DFT results

When scandium impurity atoms dissolved in RuTi (space group Pm-3m) (chemical-potential range limited by precipitation of the pure elements or by vacancies forming spontaneously, without other compounds as competing phases) is calculated with optB86b-vdW on r2SCAN geometries (remark: the same calculation in r2SCAN missed its lab check; may not be converged with the cell's size; this route is in doubt), the Ru-rich equilibrium activation enthalpy of diffusion via V_Ru, with its most stable site as the zero of energy is 10.20 eV and the equilibrium activation energy for diffusion by the Ru vacancy mechanism, relative to its most stable site (Ti-rich limit) is 5.61 eV.
We ran RPBE on r2SCAN geometries on titanium impurity atoms dissolved in RuSi (ruthenium monosilicide) (space group Pm-3m) (chemical-potential range limited by precipitation of the pure elements or by vacancies forming spontaneously, without other compounds as competing phases) (remark: the same calculation in r2SCAN missed its lab check; this route is in doubt) and found that its Ru-rich equilibrium activation enthalpy of diffusion via V_Ru, with its most stable site as the zero of energy is 6.05 eV and its equilibrium activation energy for diffusion by the Ru vacancy mechanism, relative to its most stable site (Si-rich limit) is 4.64 eV.
When rhodium impurity atoms dissolved in Ru2Al3 (space group I4/mmm) (chemical-potential range limited by precipitation of the pure elements or by vacancies forming spontaneously, without other compounds as competing phases) is calculated with RPBE on r2SCAN geometries (remark: the same calculation in r2SCAN missed its lab check; this route is in doubt), the Ru-rich equilibrium activation enthalpy of diffusion via V_Ru, with its most stable site as the zero of energy is 5.25 eV, the equilibrium activation energy for diffusion by the Al vacancy mechanism, relative to its most stable site (Ru-rich limit) is 3.71 eV, the equilibrium activation energy for diffusion by the Ru vacancy mechanism, relative to its most stable site (Al-rich limit) is 3.57 eV and the Al-rich equilibrium activation enthalpy of diffusion via V_Al, with its most stable site as the zero of energy is 7.64 eV.